crystal; case; functional; remark; energy of the transition state less that on the clean surface, both relative to the gas [eV]
the reaction HCHO* → CH2* + O* on Rh(111) precovered with 1.9 acac per nm²; 1.57 nm² cell, acac: acetylacetonate; optB88-vdW//rev-vdW-DF2; "the same calculation in rev-vdW-DF2 missed its lab check on clean surfaces' barriers; the clean surface's cell may differ in width"; -0.04
dissociation of SiH3N(CH3)2* into SiH2N(CH3)2* and H* on the Si-terminated C54 TiSi2(111) surface precovered with 8.8 Br atoms/nm²; 1.36 nm² cell; RPBE//rev-vdW-DF2; "the layer has a lower arrangement that the search missed; the surface itself rearranges; the search may have missed a lower arrangement of the layer; may include a further rebuilding of the surface; the layer is metastable; it binds differently on the clean surface"; 2.01
reaction RuCp2* + O* → Ru(cyclo[CCHCHCHCH])(Cp)* + OH* on Ru(10-15) precovered with 8.9 O per nm²; 1.69 nm² cell; optB88-vdW//rev-vdW-DF2; "the same calculation in rev-vdW-DF2 missed its lab check on clean surfaces' barriers; the layer has a lower arrangement that the search missed; the barrier may be far too high, as the path may not begin at the reactant's lowest pose; the layer rearranges into a higher form than its reference, and a lower one may exist; the search may have missed a lower arrangement of the layer; the clean surface's cell may differ in width"; 2.53
surface step Si3H8* → SiH3SiH2* + SiH3* on Si-terminated tetragonal MoSi2(112) with a preadsorbed (CH3)3CN coverage of 2.4 nm⁻²; 1.65 nm² cell; r²SCAN+rVV10//rev-vdW-DF2; "the same calculation in rev-vdW-DF2 missed its lab check on clean surfaces' barriers; the barrier may be too high, as the path starts above the reactants' lowest state; the layer rearranges into a higher form than its reference, and a lower one may exist; only an estimate, as no saddle converged; the clean surface's cell may differ in width"; 1.10